Simulation summary

Formula  Symmetry  Case  Functional  Work function [eV]
cubic CaF6Tc  Fm-3m  (110) facet, t_film = 8.8 Å  LDA  4.92